r2SCAN+U shifted to the HSE06 gap run on Na2Fe2NpO6 (Cm) finished: zero-frequency electronic refractive index = 2.13, clamped-ion dielectric permittivity ε(∞) = 4.53, n(589 nm) = 2.57, long-wavelength Δn = 0.337, Δn(589 nm) = 0.912, direct absorption onset at α = 1 μm⁻¹ = 2.06 eV
r2SCAN shifted to the HSE06 gap run on orthorhombic Dy2ZrS5 (Pnma) finished: zero-frequency electronic refractive index = 2.81, clamped-ion dielectric permittivity ε(∞) = 7.90, n(589 nm) = 3.06, long-wavelength Δn = 0.069, Δn(589 nm) = 0.106, direct absorption onset at α = 1 μm⁻¹ = 2.50 eV
r2SCAN+U shifted to the HSE06 gap run on orthorhombic CsNiIrF6 (Imma) finished: zero-frequency electronic refractive index = 1.62, clamped-ion dielectric permittivity ε(∞) = 2.63, n(589 nm) = 1.64, long-wavelength Δn = 0.044, Δn(589 nm) = 0.060, Abbe's number = 39
r2SCAN+U+rVV10 shifted to the HSE06 gap run on monoclinic CrGe2F6 (C2/c) finished: zero-frequency electronic refractive index = 1.67, clamped-ion dielectric permittivity ε(∞) = 2.80, n(589 nm) = 1.70, long-wavelength Δn = 0.040, Δn(589 nm) = 0.046, Abbe's number = 36
r2SCAN shifted to the HSE06 gap run on CsLiSO3·2H2O (Cm) finished: zero-frequency electronic refractive index = 1.57, clamped-ion dielectric permittivity ε(∞) = 2.46, n(589 nm) = 1.58, long-wavelength Δn = 0.031, Δn(589 nm) = 0.033, Abbe's number = 55
r2SCAN+U shifted to the HSE06 gap run on monoclinic Co2(OH)3Cl (C2/m) finished: zero-frequency electronic refractive index = 1.73, clamped-ion dielectric permittivity ε(∞) = 2.99, n(589 nm) = 1.75, long-wavelength Δn = 0.018, Δn(589 nm) = 0.019, Abbe's number = 46
r2SCAN shifted to the HSE06 gap run on LiBa4Np3O12 (Im-3m) finished: zero-frequency electronic refractive index = 2.00, clamped-ion dielectric permittivity ε(∞) = 4.01, n(589 nm) = 2.06, Abbe's number = 18, direct absorption onset at α = 1 μm⁻¹ = 3.06 eV, calculated optical absorption onset relative to Eg = 0.00 eV
r2SCAN+rVV10 shifted to the HSE06 gap run on KRuH2Cl8 (P-1) finished: zero-frequency electronic refractive index = 2.18, clamped-ion dielectric permittivity ε(∞) = 4.77, n(589 nm) = 3.02, long-wavelength Δn = 0.155, Δn(589 nm) = 0.746, direct absorption onset at α = 1 μm⁻¹ = 1.95 eV